Computed values

## tetragonal Pb3CdSe4 (space group P4/mmm)
DFT-r2SCAN results
atomic volume: 28.0 Å3/atom